Q: What does PBEsol, harmonic give for Zr5Sb3As (space group P63/mcm) (element: Sb)?
A: The one-dimensional root mean square displacement of antimony atoms at 298 K (PBEsol) is 0.0705 Å.